Task: estimate the HSE06 with spin–orbit coupling result for the Hg0.5625Cd0.4375S0.625Se0.1875Te0.1875/CdSTe (25% Te) heterojunction on GaSb(001).
Answer: electron barrier from Hg0.5625Cd0.4375S0.625Se0.1875Te0.1875 into CdS0.75Te0.25 0.652 eV, hole barrier from Hg0.5625Cd0.4375S0.625Se0.1875Te0.1875 into CdS0.75Te0.25 0.136 eV, calculated energy gap of Hg0.5625Cd0.4375S0.625Se0.1875Te0.1875 0.616 eV and calculated energy gap of CdS0.75Te0.25 1.40 eV

Q: What does r2SCAN give for the Pd–AlAs(001) interface?
A: The interfacial energy σ is -1.57 J/m^2.

Task: estimate the r²SCAN+rVV10 result for Fm-3m Mg2Ge(110) on Fd-3m Ge(110), fit 3.
Answer: interfacial work of separation 1.57 J/m^2, shortest interfacial contact distance 2.47 Å and interface dipole potential -0.719 eV

Task: estimate the r²SCAN+rVV10 result for Pm-3m K3AuO(110) on Fd-3m La2Sn2O7(100).
Answer: shortest interfacial contact distance 2.02 Å

Q: What does r²SCAN+rVV10 give for Fm-3m Ag(110) on R-3m BaTiF6(11-20)?
A: The shortest interfacial contact distance is 2.52 Å and the interface dipole potential is -0.465 eV.

Q: What does r²SCAN+rVV10 give for two-layer IrTe2?
A: The interfacial normal stiffness is 117 GPa/nm, the shear stiffness K_s is 45.4 GPa/nm and the interlayer gap between outermost atomic planes is 2.68 Å.

Task: estimate the r²SCAN+rVV10 with HSE06 band edges result for the I4/mmm MoSi2(110)/Cm InGa3N4(010) [wurtzite (11-20)] interface (remark: this method failed a lab check: a barrier's change between two metals on one substrate).
Answer: n-type Schottky barrier height 0.178 eV and p-type Schottky barrier height 2.01 eV

Task: estimate the r²SCAN+rVV10 with HSE06 band edges result for a bilayer with AlOCl on top of GeS (remark: this method failed a lab check: barrier for holes).
Answer: hole barrier from GeS into AlOCl 3.41 eV

Task: estimate the r²SCAN+rVV10 with HSE06 band edges result for a bilayer with BiOCl on top of SnSe2 (remark: this method failed a lab check: barrier for holes).
Answer: hole barrier from SnSe2 into BiOCl 1.68 eV

Q: What does r²SCAN+rVV10 give for P6_3mc CdS(10-10) on I4_1/a BaWO4(101)?
A: The interfacial work of separation is 0.554 J/m^2, the shortest interfacial contact distance is 2.26 Å and the interface dipole potential is 1.72 eV.

Q: What does r²SCAN+rVV10 give for I4/mmm NbPd3(112) on F-43m BAs(110)?
A: The shortest interfacial contact distance is 2.14 Å and the interface dipole potential is -0.00875 eV.

Task: estimate the r²SCAN+rVV10 result for P4/nmm WO3(001) on P4/nmm SmSF(001).
Answer: interfacial work of separation 0.592 J/m^2 and shortest interfacial contact distance 2.38 Å

Task: estimate the r²SCAN+rVV10 with HSE06 band edges result for R-3m NaInS2(10-14) on Pnma MoO3(100).
Answer: hole barrier from NaInS2 into MoO3 2.66 eV and electron barrier from MoO3 into NaInS2 2.26 eV

Q: What does r²SCAN+rVV10 give for Pm-3m Ca3BiN(110) on R-3c AlF3(10-14)?
A: The interfacial work of separation is 0.868 J/m^2, the shortest interfacial contact distance is 2.36 Å and the interface dipole potential is -3.19 eV.

Task: estimate the r²SCAN+rVV10 result for Im-3m Mo(110) on P6_3/mmc Ti2GaC(0001).
Answer: interfacial work of separation 5.01 J/m^2, shortest interfacial contact distance 2.59 Å and contact potential difference (CPD) -0.0447 eV

Task: estimate the r²SCAN+rVV10 with HSE06 band edges result for an Ia-3 La2O3(110)/Cmcm InI(001) stack.
Answer: hole barrier from La2O3 into InI -2.37 eV and electron barrier from InI into La2O3 1.13 eV

Task: estimate the r²SCAN+rVV10 with HSE06 band edges result for Fm-3m Cu(100) on Pmc21 AlGaN2(010) [wurtzite (10-10)] (remark: this method failed a lab check: a barrier's change between two metals on one substrate).
Answer: n-type Schottky barrier height 2.19 eV and p-type Schottky barrier height 2.20 eV

Task: estimate the r²SCAN+rVV10 result for two-layer VCl3.
Answer: work of adhesion 0.205 J/m^2, shear stiffness K_s 11.3 GPa/nm and interlayer gap between outermost atomic planes 3.06 Å

Q: What does r²SCAN+rVV10 with HSE06 band edges give for a Pnma Sb2S3(100)/I-42d AgAlTe2(101) stack?
A: The hole barrier from Sb2S3 into AgAlTe2 is -0.683 eV and the electron barrier from AgAlTe2 into Sb2S3 is -0.860 eV.

Task: estimate the r2SCAN result for F10KY3 in Fm-3m.
Answer: strain ε of the best symmetry-retaining coincidence lattice with 4H-SiC(0001) 24.6 %, area of the smallest cell lattice-matched to 4H-SiC(0001) to within 2% 57 Å², epitaxial strain on 4H-SiC(0001) at the optimal symmetry-conserving simple lattice match 24.6 % and strain ε of the best simple epitaxial fit to 4H-SiC(0001) 24.6 %

Q: What does r²SCAN+rVV10 with HSE06 band edges give for Ag(111) deposited on fluorite-type SrF2(110)?
A: The n-type Schottky barrier height is 4.33 eV.

Task: estimate the r²SCAN+rVV10 with HSE06 band edges result for the I4/mmm ZrH2(101)/I4_1/amd BaCu2O2(100) interface (remark: this method failed a lab check: a barrier's change between two metals on one substrate).
Answer: n-type Schottky barrier height 0.355 eV and p-type Schottky barrier height 2.23 eV

Measurements on NbN on GaAs find a Schottky barrier for electrons of 0.73 eV (n-type, after 800 C 10 s anneal, I-V).
Task: estimate the r²SCAN+rVV10 with HSE06 band edges result for the Fm-3m NbN(100)/F-43m GaAs(110) interface (remark: this method failed a lab check: a barrier's change between two metals on one substrate).
Answer: n-type Schottky barrier height 0.975 eV and p-type Schottky barrier height 0.330 eV

Q: What does r²SCAN+rVV10 with HSE06 band edges give for the P-6m2 MoC(10-10)/Fd-3m ZnGa2O4(110) interface (remark: this method failed a lab check: a barrier's change between two metals on one substrate)?
A: The n-type Schottky barrier height is 0.928 eV and the p-type Schottky barrier height is 3.49 eV.

Q: What does PBEsol give for As2Pd2Pr (116) in I4/mmm?
A: The workfunction is 3.79 eV.

Task: estimate the r²SCAN+rVV10 result for Mo(110) on LaScO3(100) (orthorhombic perovskite structure).
Answer: interface distance d_int 1.65 Å

Q: What does r²SCAN+rVV10 give for Pa-3 MgTe2(100) on F-43m GaN(100)?
A: The interfacial work of separation is 2.07 J/m^2, the shortest interfacial contact distance is 1.96 Å and the interface dipole potential is -1.76 eV.

Q: What does r²SCAN+rVV10 give for Fm-3m HfO2(110) on Pnma Sr3GeO(100)?
A: The interfacial work of separation is 1.22 J/m^2, the shortest interfacial contact distance is 2.46 Å and the interface dipole potential is 0.182 eV.

Task: estimate the r²SCAN+rVV10 with HSE06 band edges result for the Pm-3m ScPt3(100)/P6_3/mmc LiO(10-10) interface, lattice match 3 (remark: this method failed a lab check: a barrier's change between two metals on one substrate).
Answer: n-type Schottky barrier height 1.36 eV and p-type Schottky barrier height 3.00 eV

Q: What does r²SCAN+rVV10 with HSE06 band edges give for a Cmce Ta3I7(110)/P6_3/mmc MoTe2(0001) stack?
A: The hole barrier from Ta3I7 into MoTe2 is -0.115 eV and the electron barrier from MoTe2 into Ta3I7 is -0.0809 eV.

Q: What does r²SCAN+rVV10 with HSE06 band edges give for a bilayer with ZrS3 on top of phosphorene (remark: this method failed a lab check: barrier for holes)?
A: The hole barrier from phosphorene into ZrS3 is 1.25 eV.

Task: estimate the r²SCAN+rVV10 result for Fm-3m AgCl(100) on Fd-3m Ge(100).
Answer: shortest interfacial contact distance 2.52 Å and interface dipole potential 0.818 eV